Simulation summary

Compound & Symmetry & Theory & Result \\
\hline
InNiSn$_3$Sr & Cmcm & r²SCAN & calculated VBM–CBM gap 0.00 eV \\
Pd3Sc2Te3 & Imm2 & r²SCAN+rVV10 & mass per unit volume 7.04 g/cm3; E$_{hull}$ (compound itself excluded from the hull) 5 meV atom⁻¹; atomization energy per atom 4.65 eV/atom \\
β-LiAlH$_4$ & - & HSE & calculated VBM–CBM gap 5.08 eV \\
monoclinic InSb$_2$S$_4$Cl & C2/m, no. 12 & r²SCAN+rVV10 & calculated Kane parameter E$_p$ for the transition across the lowest direct bandgap 0.06 eV \\